Formula  Symmetry  Method  Reflectivity at 450 nm [%]  Reflectivity at 550 nm [%]  Reflectivity at 633 nm [%]  Reflectivity at 650 nm [%]
Mg8RuPd2  Immm  DFT (r2SCAN)  58  65  61  61
SrZn2GaAl  Imm2  DFT (r2SCAN)  57  56  48  46
YRu4Sb12  Im-3  DFT (r2SCAN)  53  50  47  47
URhAl  P-62m  DFT (r2SCAN)  47  55  56  57
MgRuB4  Pbam  DFT (r2SCAN)  39  45  44  44
Ag2CuSbTe4  I-42m  r²SCAN+rVV10  33  34  29  29
AgAuZn  Imm2  DFT (r2SCAN)  62  79  88  89
Mg2RhPt5  Pbam  DFT (r2SCAN)  66  68  70  71
CaPd4Bi  F-43m  DFT (r2SCAN)  52  59  64  62
CuZnF6  R-3  DFT (r2SCAN)  34  35  37  36
Ce2PO2  P-3m1  DFT (r2SCAN)  34  37  35  37
ThCr2Si2-type SmIr2Si2  -  DFT (r2SCAN)  44  44  49  50
Pr2MoC2  P4_2/mnm  DFT (r2SCAN)  44  44  47  48
Mg3Pd12In  P4/mmm  DFT (r2SCAN)  62  58  59  59
Ti2MnCoRh2Ga2  P-4m2  DFT (r2SCAN)  51  50  48  48
Ti4Fe7Ge6  Im-3m  DFT (r2SCAN)  49  50  52  52